First-principles data

Formula & Symmetry & Case & Functional & Remark & Result \\
\hline
D022 HfGa3 & I4/mmm & r2SCAN structure & HSE06 + Boltzmann transport with a constant relaxation time & the same calculation in r2SCAN missed its lab check on Hall coefficients for a constant mean free path; the mean Hall coefficient's sign depends on the scattering that is assumed & ordinary weak-field Hall coefficient at 295 K (negative if electron-like) (field along a) -0.588 ×10⁻¹⁰ m³/C; ordinary weak-field Hall coefficient at 295 K (negative if electron-like) (field along c) 0.492 ×10⁻¹⁰ m³/C; ordinary weak-field Hall coefficient at 295 K (negative if electron-like) (averaged over directions) -0.228 ×10⁻¹⁰ m³/C \\
Al3 Ba3 Ga2 & P63/mmc & structure optimized with r2SCAN & r2SCAN + Boltzmann transport with a constant mean free path & this method missed its lab check; a component's sign depends on the scattering that is assumed & ordinary weak-field Hall coefficient at 295 K (negative if electron-like) (field along a) 10.7 ×10⁻¹⁰ m³/C; ordinary weak-field Hall coefficient at 295 K (negative if electron-like) (field along c) 4.70 ×10⁻¹⁰ m³/C; ordinary weak-field Hall coefficient at 295 K (negative if electron-like) (averaged over directions) 8.67 ×10⁻¹⁰ m³/C \\
HfBe2 & P6/mmm & r2SCAN structure & PBEsol + Boltzmann transport with a constant mean free path & the same calculation in r2SCAN missed its lab check; the lattice has imaginary phonons at 295 K in one or more functionals & ordinary weak-field Hall coefficient at 295 K (negative if electron-like) (field along a) 0.548 ×10⁻¹⁰ m³/C; ordinary weak-field Hall coefficient at 295 K (negative if electron-like) (field along c) 3.07 ×10⁻¹⁰ m³/C; ordinary weak-field Hall coefficient at 295 K (negative if electron-like) (averaged over directions) 1.39 ×10⁻¹⁰ m³/C \\
LaPd3S4 & Pm-3n & r2SCAN structure & LAK + Boltzmann transport with a constant relaxation time & the same calculation in r2SCAN missed its lab check on Hall coefficients for a constant mean free path; the mean Hall coefficient's sign depends on the scattering that is assumed & ordinary weak-field Hall coefficient at 295 K (negative if electron-like) -6.67 ×10⁻¹⁰ m³/C \\
GeNb3S6 & P63/mcm & r2SCAN structure & PBEsol + Boltzmann transport with a constant relaxation time & the same calculation in r2SCAN missed its lab check on Hall coefficients for a constant mean free path; so anisotropic that a polycrystal's value can lie far from the mean & ordinary weak-field Hall coefficient at 295 K (negative if electron-like) (field along a) 8.13 ×10⁻¹⁰ m³/C; ordinary weak-field Hall coefficient at 295 K (negative if electron-like) (field along c) 13.1 ×10⁻¹⁰ m³/C; ordinary weak-field Hall coefficient at 295 K (negative if electron-like) (averaged over directions) 9.78 ×10⁻¹⁰ m³/C \\
Pb3 Sr2 & P4/mbm & structure optimized with r2SCAN & LAK + Boltzmann transport with a constant relaxation time & the same calculation in r2SCAN missed its lab check on Hall coefficients for a constant mean free path & ordinary weak-field Hall coefficient at 295 K (negative if electron-like) (field along a) 0.358 ×10⁻¹⁰ m³/C; ordinary weak-field Hall coefficient at 295 K (negative if electron-like) (field along c) 11.8 ×10⁻¹⁰ m³/C; ordinary weak-field Hall coefficient at 295 K (negative if electron-like) (averaged over directions) 4.16 ×10⁻¹⁰ m³/C \\
SrAg2 & Imma & r2SCAN structure, axes a < b < c & PBEsol + Boltzmann transport with a constant mean free path & the same calculation in r2SCAN missed its lab check & ordinary weak-field Hall coefficient at 295 K (negative if electron-like) (field along a) -5.08 ×10⁻¹⁰ m³/C; ordinary weak-field Hall coefficient at 295 K (negative if electron-like) (field along b) -3.19 ×10⁻¹⁰ m³/C; ordinary weak-field Hall coefficient at 295 K (negative if electron-like) (field along c) -2.15 ×10⁻¹⁰ m³/C; ordinary weak-field Hall coefficient at 295 K (negative if electron-like) (averaged over directions) -3.47 ×10⁻¹⁰ m³/C \\
Ca2 Ge1 Pt2 & C2/c & r²SCAN geometry, b < c < a setting & r2SCAN + spin-orbit coupling + Boltzmann transport with a constant mean free path & the same calculation in r2SCAN missed its lab check; the mean Hall coefficient's sign depends on the scattering that is assumed; so anisotropic that a polycrystal's value can lie far from the mean & ordinary weak-field Hall coefficient at 295 K (negative if electron-like) (averaged over directions) -1.21 ×10⁻¹⁰ m³/C \\